{"formula": "monoclinic Gd₅O₄(TeO₃)₂I₃", "sg": "No. 12", "xc": "DFT (r2SCAN)", "formation enthalpy [eV/atom]": -2.66}
{"formula": "orthorhombic Rb₄P₃", "sg": "No. 63", "xc": "r²SCAN+rVV10", "formation enthalpy [eV/atom]": -0.50}
{"formula": "orthorhombic Ca₃Cu₂Zn₃", "sg": "No. 63", "xc": "DFT (r2SCAN)", "CIELAB lightness L*": 87, "redness (a*)": -2, "color parameter b*": 4, "C* (CIELAB color)": 5}
{"formula": "rhombohedral Y₂Fe₃Al", "sg": "No. 166", "xc": "DFT (r2SCAN)", "formation enthalpy [eV/atom]": -0.12}